Computed values

When Tl3WBr6 [P21/c] is calculated with r²SCAN+U+rVV10, the volume is 32.4 A^3/atom.
We ran r²SCAN+rVV10 on TlRuBr6 [C2/m] and found that its volume is 28.9 A^3/atom.
When Y3Pd12Al [P4/mmm] is calculated with r2SCAN, the volume is 16.5 A^3/atom.
We ran r2SCAN on Sc3GeN [P4/mbm] and found that its volume is 16.5 A^3/atom.
We ran r2SCAN on MoPd2 [Immm] and found that its volume is 14.8 A^3/atom.
When Pd8B2Sb [C2/m] is calculated with r2SCAN, the volume is 14.0 A^3/atom.
We ran r2SCAN on Sr2NiNpS5 [Cmc21] and found that its volume is 23.7 A^3/atom.
When cesium telluride [Pnma] is calculated with r²SCAN+rVV10, the volume is 48.6 A^3/atom.
When YTiS3 [P21/c] is calculated with r2SCAN, the volume is 18.9 A^3/atom.
When SnB5O7F3 [Cmc21] is calculated with r2SCAN, the volume is 10.9 A^3/atom.
When Sc2Ni6P5 [I4/mmm] is calculated with r2SCAN, the volume is 12.6 A^3/atom.
We ran r2SCAN on Cu2MnSiSe4 [I-42m] and found that its volume is 21.6 A^3/atom.
We ran r2SCAN on MgAu4Zn5 [C2/m] and found that its volume is 16.0 A^3/atom.
When Fe2OF3 [Imma] is calculated with r²SCAN+U, the volume is 11.6 A^3/atom.
When Y5Ni19 [R-3m] is calculated with r2SCAN, the volume is 13.7 A^3/atom.
We ran r2SCAN on Ta6Cr5Al [Immm] and found that its volume is 15.0 A^3/atom.
We ran r2SCAN on HfAu2Zn [P63/mmc] and found that its volume is 18.0 A^3/atom.
We ran r²SCAN+rVV10 on Ca4NTe2 [I4/mmm] and found that its volume is 25.6 A^3/atom.
We ran r2SCAN on TiFeRuIr [F-43m] and found that its volume is 14.0 A^3/atom.
We ran r²SCAN+U on Na2SrNpBr8 [P2/m] and found that its volume is 34.9 A^3/atom.
We ran r2SCAN on NiCoSe4 [P21/c] and found that its volume is 17.6 A^3/atom.
We ran r²SCAN+U+rVV10 on Tl2MnCl3F [Immm] and found that its volume is 24.4 A^3/atom.
We ran r²SCAN+rVV10 on V2Se3 [C2/m] and found that its volume is 20.2 A^3/atom.
We ran r2SCAN on MgZr5 [P-62m] and found that its volume is 23.1 A^3/atom.